r²SCAN predicts that Ag dissolved in RhAl (#221) (element-rich limits at μ_i = μ_i(pure element) or where a vacancy formation energy reaches zero, other compounds neglected) (remark: this method missed its lab check; this route is in doubt) has an equilibrium activation energy of diffusion by Rh vacancies, from its most stable site (Rh-rich) of 7.60 eV and an equilibrium activation energy of diffusion by Rh vacancies, from its most stable site (Al-rich) of 3.34 eV.